Calculated properties

ordered Hf0.5Zr0.5O2 (Pc), complex formed by an O vacancy and a La dopant on a Hf site, polar orthorhombic phase, Hf and Zr in alternate (001) planes, charge +2, spin 1/2, on the O site with 2 Hf and 1 Zr at a mean 2.11 Å, about C1 symmetry, nucleus: O with 2 Hf at 2.14 to 2.20 Å, 1 Zr at 2.28 Å and 1 O at 2.33 Å, with the most spin / HSE06 (remark: the defect's images may have set the spin's place) / isotropic ¹⁷O hyperfine coupling a: -54.4 MHz / axial ¹⁷O hyperfine coupling b (A∥ = a + 2b): -100 MHz / quadrupole coupling eQVzz/h of ¹⁷O: -10.2 MHz / field-gradient asymmetry η: 0.05 / net spin on the atom (in its Voronoi cell): 0.637 electrons / net s spin on the atom (in its PAW sphere): 0.011 electrons
o-HfO2 (Pca2_1), complex formed by a Ti dopant on a Hf site and a C dopant on an O site, charge -1, spin 1/2, on the O site with 3 Hf at a mean 2.10 Å, about C1 symmetry, nucleus: O with 3 Hf at 2.04 to 2.14 Å, 2.73 Å from the atom with the most spin / r2SCAN on HSE06 geometries (remark: this charge is never the stable one; the electron may be partly the host's own; in a test radical the isotropic part was over 25% off the all-electron value) / isotropic ¹⁷O hyperfine coupling a: -19.4 MHz / axial ¹⁷O hyperfine coupling b (A∥ = a + 2b): -6.46 MHz
monoclinic ZrO2, complex formed by a Nb dopant on a Zr site and a Mg dopant on a Zr site, charge -2, spin 1/2, about C1 symmetry, nucleus: O with 3 Zr at 2.13 to 2.27 Å and 1 Nb at 2.19 Å, 2.19 Å from the atom with the most spin / r2SCAN on HSE06 geometries (remark: in a test radical the isotropic part was over 25% off the all-electron value) / isotropic ¹⁷O hyperfine coupling a: -2.15 MHz / axial ¹⁷O hyperfine coupling b (A∥ = a + 2b): -3.00 MHz
tetragonal rutile SnO2, complex formed by an In dopant on a Sn site and an In dopant on a Sn site, charge -1, spin 1/2, about Cs symmetry, nucleus: O with 1 Sn at 2.12 Å and 2 In at 2.21 to 2.25 Å, with the most spin / DD-PBE0 on HSE06 geometries / isotropic ¹⁷O hyperfine coupling a: -49.7 MHz / axial ¹⁷O hyperfine coupling b (A∥ = a + 2b): -132 MHz / quadrupole coupling eQVzz/h of ¹⁷O: -14.1 MHz / net spin on the atom (in its Voronoi cell): 0.910 electrons
HfSiO4 (I41/amd), P on Si's site next to Ti on Hf's site, charge -1, spin 1, about Cs symmetry, nucleus: O with 1 P at 1.51 Å and 1 Hf at 2.13 Å, 2.73 Å from the atom with the most spin / r2SCAN on HSE06 geometries (remark: in a test radical the isotropic part was over 25% off the all-electron value) / isotropic ¹⁷O hyperfine coupling a: -16.1 MHz / axial ¹⁷O hyperfine coupling b (A∥ = a + 2b): -1.15 MHz
α-Al2O3 (R-3c), Ga on Al's site next to Ga on Al's site, charge -1, spin 1/2, about C1 symmetry, nucleus: O with 3 Al at 1.81 to 1.92 Å and 1 Ga at 2.00 Å, 2.0 Å from the atom with the most spin / r2SCAN on HSE06 geometries (remark: this charge is never the stable one; in a test radical the isotropic part was over 25% off the all-electron value) / isotropic ¹⁷O hyperfine coupling a: -167 MHz / axial ¹⁷O hyperfine coupling b (A∥ = a + 2b): -15.8 MHz
alpha-quartz SiO2 (P3_221), complex formed by an interstitial Cu atom and a Zr dopant on a Si site, charge +2, spin 1/2, about C1 symmetry, nucleus: O with 1 Si at 1.65 Å, 1 Zr at 2.03 Å and 1 Cu at 2.05 Å, 2.05 Å from the atom with the most spin / HSE06 / isotropic ¹⁷O hyperfine coupling a: -37.1 MHz / axial ¹⁷O hyperfine coupling b (A∥ = a + 2b): -11.2 MHz / quadrupole coupling eQVzz/h of ¹⁷O: 3.63 MHz / field-gradient asymmetry η: 0.81 / net spin on the atom (in its Voronoi cell): 0.059 electrons / net s spin on the atom (in its PAW sphere): 0.005 electrons
bixbyite In2O3 (Ia-3), complex formed by a Mo dopant on an In site and a Mg dopant on an In site, charge +1, spin 1/2, on the In site with 6 O at a mean 2.18 Å and the In site with 6 O at a mean 2.19 Å, about C1 symmetry, nucleus: O with 1 Mo at 1.94 Å and 3 In at 2.29 to 2.32 Å, 1.94 Å from the atom with the most spin / HSE06 / isotropic ¹⁷O hyperfine coupling a: -3.64 MHz / axial ¹⁷O hyperfine coupling b (A∥ = a + 2b): -7.37 MHz / quadrupole coupling eQVzz/h of ¹⁷O: 2.77 MHz / field-gradient asymmetry η: 0.09 / net spin on the atom (in its Voronoi cell): 0.047 electrons / net p spin on the atom (in its PAW sphere): 0.020 electrons